cubic dysprosium(III) oxide, Ni at an interstitial site / DFT (r2SCAN) (remark: a lower state may be missing; 4f moments left out) / local moment on the Ni atom (charge +2, in its PAW sphere) 1.52 μB / local moment on the Ni atom (charge +1, in its PAW sphere) 0.87 μB